Computed values

We ran PET-OMAD-S (machine-learned potential) on a neutral vanadium vacancy (Vac$_{V}$) in V$_{3}$Ta$_{4}$ (P6/mmm) (supercell of 28 atoms, under vanadium-rich conditions) and found that its formation energy is 2.5 eV. When a neutral tellurium-on-sulfur antisite defect (TeS) (site 1 of 4) in SnHfS$_{2}$Te$_{2}$ (P3m1) (pure-element reservoirs, 36-atom supercell) is calculated with rev-vdW-DF2 (remark: doubtful: it includes the strain energy of another functional's geometry), the formation energy is 1.2 eV. We ran rVV10 on a neutral S-on-Hf antisite (next to 4 S and 2 Se) in Hf2VS3Se3 (P1) (36-atom cell, from the pure elements) and found that its formation energy is 5.1 eV. We ran r²SCAN+SOC on a neutral Ga-on-Zr antisite in Zr3RhGa5 (P31m) (27-atom cell, from the pure elements) (remark: doubtful: it includes the strain energy of another functional's geometry) and found that its formation energy is 2.2 eV.